tetragonal Au4La3Sr in P4/mmm, v_La× (site 3 of 3), supercell of 32 atoms; PBEsol; DOS within ~0.4 eV of EF: 0.785 states/eV per atom
hexagonal ZnCuHf in P-62m, (10-10) slab, thickness t = 5.8 Å; r²SCAN+SOC; WF: 3.87 eV
orthorhombic SnTeS4 in Pmn21, Bi_Te, on 1 of 4 sublattice sites; SCAN+rVV10 (remark: doubtful: the moment doesn't fit the electron count, so bands are partly filled on this k-mesh); calculated widest DOS gap near the Fermi level EF: 0.671 eV; calculated ε(lowest unoccupied) − ε(highest occupied): 0.000 eV
monoclinic Hg2CdS3 in Cc, (010) slab, thickness t = 6.2 Å; r2SCAN; ionization potential: 5.81 eV
tetragonal InAu2Zr3 in P4/mmm, (101) slab, thickness t = 12.0 Å; PBEsol; DOS within ~0.2 eV of EF: 1.049 states/eV per atom
monoclinic Ge3Si in Cm, v_Ge× (site 2 of 12), supercell of 64 atoms, under silicon-rich conditions; SCAN (remark: doubtful: it includes the strain energy of another functional's geometry); formation energy E_f: 2.56 eV
tetragonal AlPdMg5 in P4/mmm, Pd_Al×, 56-atom host supercell, chemical potentials taken from the elemental phases; HSE06 (remark: doubtful: it includes the strain energy of another functional's geometry); formation energy E_f: -1.57 eV
Mg4SnGeO8 in Cm; HSE06; mass per unit volume: 4.934 g cm⁻³; average nearest-neighbor distance: 1.984 Å; unit-cell edge length a: 9.770 Å; b-axis length: 2.930 Å; unit cell dimension c: 9.799 Å; conventional unit cell angle β: 91.37 deg
hexagonal In2PtIrMg4 in P-6m2; PBEsol; ΔHf: -0.42 eV/atom
trigonal NbTa4VC6 in P3m1, Mn_V, on 1 of 4 sublattice sites; LDA; DOS within ~0.4 eV of EF: 0.394 states/eV per atom; degree of spin polarisation around EF: 7.18 %; net magnetic moment of the simulation cell (spin only): 2.454 μ_B; maximum atom-resolved spin moment: 2.010 μ_B
triclinic ScIn2LaO6 in P1; SevenNet-l3i5 (machine-learned potential); E_mix (ref. In3ScO6 and La3ScO6, both R-3): 33.74 meV atom⁻¹
orthorhombic Ti2WNbO8 in Cmm2, v_O× (site 4 of 4), supercell of 24 atoms; r2SCAN; average nearest-neighbor outward relaxation at the defect site: -0.283 Å; largest atomic shift in the host crystal: 0.374 Å
tetragonal Rb4CsBr5 in I4/mmm, (110) slab, thickness t = 13.9 Å; SCAN+rVV10; electron affinity (EA): 1.31 eV
Zr4PN2 in Cmcm, C substituting for N, 1 in 8; HSE06 (remark: doubtful: the cell isn't fully relaxed); DOS within ~0.4 eV of EF: 0.337 states/eV per atom
BaInGe in P3m1, neutral Ge-on-In antisite, 27-atom cell; r2SCAN; DOS within ~0.4 eV of EF: 0.426 states/eV per atom
tetragonal Pd4SrSi2 in P42/mnm, (001) slab, thickness t = 9.4 Å; HSE06; calculated energy gap: 0.00 eV